First-principles data

trigonal SrPtPoO6 [P312, trigonal], neutral vacancy on the O sublattice, 27 atoms per supercell, pure elements as reference; DFT (r2SCAN); defect formation energy: 2.2 eV
Co4CuSe8 [F-43m]; MACE-MPA-0 (machine-learned potential); lowest Γ-point phonon frequency excluding acoustic modes (imaginary reported as negative): 90.86 cm^-1
triclinic Ba2CaB2Se5S [P1, triclinic]; DFT (r2SCAN); mean atomic volume: 27 A^3/atom
tetragonal TaMoN [P4/nmm, tetragonal], Cd-on-Ta substitution, substitution level 1/8; DFT (r2SCAN); a-axis lattice constant: 3.106 Å; lattice parameter c: 7.777 Å; average distance from the impurity site to the 5 nearest atoms: 2.405 Å; change in cell volume per atom: 1.423 %